Within B2GP-PLYP-D3(BJ)//ωB97X-D3(BJ), Bi⁻ formation from gaseous Bi(NH2) by electron attachment with loss of neutral NH2 (remark: not checked against measurements) is found to have a 0 K thermochemical threshold energy of 0.98 eV. fcc Cu(111) leads across roughly 10 Å of liquid-quenched W5Si3 (most stable of 3 small samples, bottom-up order, parallel close-packed rows, the two leads twinned) was studied in PBEsol (remark: the same calculation in r2SCAN missed its lab check; a learned potential made the glass), where its rigid-separation work at the weakest cleavage plane equals 3.19 J m⁻², its work of separation after relaxation at the weakest rigid cleavage plane equals 2.80 J m⁻², its W_sep (rigid), lower Cu to W5Si3 equals 3.19 J m⁻² and its unrelaxed Wad, W5Si3/upper Cu equals 3.65 J m⁻². Within r²SCAN + SOC + Boltzmann transport with a constant mean free path, filled skutterudite LaOs4P12 [Im-3] (r2SCAN structure) (remark: the same calculation in r2SCAN missed its lab check) is found to have a low-field ordinary Hall constant at 295 K (positive if hole-like) of 9.79 ×10⁻¹⁰ m³/C. Within r²SCAN+rVV10, a Cl atom (in Cl3Ti; bonded to Ti, and to 2 Hf of the surface) of reacted TiCl4 (split into Cl3Ti (on Hf and O) and Cl (on Hf)) on clean m-HfO2(001) (coverage = 0.95/nm2) (remark: the surface is metastable, as it has a lower form; other products may be lower) is found to have a chlorine–titanium bond length of 2.75 angstrom, a distance from Cl to the nearest surface Hf atom of 2.67 angstrom, a longest Cl–Hf bond length to the surface of 2.69 angstrom and a vertical distance above the highest heavy atom of the adsorbate-free surface of 0.7 angstrom. Within r²SCAN, polar orthorhombic (Pca21) Hf0.5Zr0.5O2 with Si on 6.25% of the cation sites ((111) film at 0% biaxial strain, one quasi-random Hf15Zr15Si2O64 cell, uniform polarization reversal with oxygen crossing the cation planes, through Pbcm) (remark: not checked against measurements) is found to have a polarization reversal barrier of 199.0 meV per formula unit, an energy of the polarization-reversed state with respect to the starting state, for a fixed dopant arrangement of 2.7 meV per formula unit and a Ps along c (ΔP/2) of 82.9 μC cm⁻². Within harmonic transition-state theory on rev-vdW-DF2, the reaction AlH2* + CuCl* → AlH2Cl* + Cu* on Cu(111) (remark: this method missed its lab check on barriers; the saddle is only one stage's, and another may be higher; a lower minimum lies just before the saddle; DFT didn't follow the whole path) is found to have a log10 k_fwd (s⁻¹ per site, unit coverages) at 200 °C of 13.0, a log10 k_fwd (s⁻¹ per site, unit coverages) at 300 °C of 13.1 and a log10 k_fwd (s⁻¹ per site, unit coverages) at 400 °C of 13.1. the gas-phase ion-pair formation e⁻ + Mo(MeCp)(CO)2(NO) → Mo(MeCp)(CO)2⁺ + NO⁻ + e⁻ was studied in r²SCAN-D4//ωB97X-D3(BJ) (remark: not checked against measurements; a ground state's spin is unsure), where its 0 K thermochemical threshold energy equals 10.38 eV. wurtzite Al0.75Sc0.25N co-doped with Ca (2.08% of cation sites) and Zr (2.08% of cation sites) (stress-free, single Al34Sc12ZrCaN48 special quasirandom structure, collective polarization reversal through the hexagonal-BN-like intermediate) was studied in r²SCAN (remark: the same calculation in r2SCAN+rVV10 missed its lab check; real films switch at far lower fields), where its homogeneous-switching coercive field from the path's steepest slope, forward equals 18.1 MV/cm and its Ec (intrinsic, max. path slope, backward) equals 17.0 MV/cm. the abstraction reaction WOCl4 + SiH3 → WOCl3 + SiH3Cl in the gas phase was studied in ωB97X-D3(BJ), where its Hirshfeld stockholder charge on the first product's tungsten atom equals 0.63 e, its length of the newly formed Si–Cl bond in the second product equals 2.05 angstrom, its Mayer bond order of the new Si-Cl bond in the second product equals 1.13 and its Hirshfeld charge at the Si center of the second product equals 0.34 e. SiF2 on clean RuAl(110) (molecular adsorption, coverage 1.00 nm⁻²) was studied in vdW-DF2 (remark: the same calculation in r2SCAN+rVV10 missed its lab check), where its adsorption energy (negative if bound) equals -2.11 eV. Within a collision-limit estimate on ωB97M(2)//PBE0-D3(BJ), the gas-phase reaction W(C6H6)(CO)3 → W(C6H6)(CO)2 + CO (remark: not checked against measurements; a ground state's spin is unsure) is found to have a log₁₀ of the upper-bound high-pressure-limit rate coefficient in s⁻¹ at 200 °C of -9.5, a log₁₀ of the upper-bound high-pressure-limit rate coefficient in s⁻¹ at 300 °C of -4.7 and a log₁₀ of the upper-bound high-pressure-limit rate coefficient in s⁻¹ at 400 °C of -1.3. Within PBEsol, NaTaO3 (perovskite) ((001) epilayer, -1% equibiaxial strain, Pnma, pseudocubic axes chosen so that a ≤ b) (remark: not checked against measurements) is found to have a lattice parameter a of 3.852 angstrom, a b lattice parameter of 3.852 angstrom, a lattice parameter c of 3.914 angstrom, a cell volume divided by the number of formula units of 58.06 Å3 and a mean metal–anion–metal bridging angle between octahedra of 156.8 °.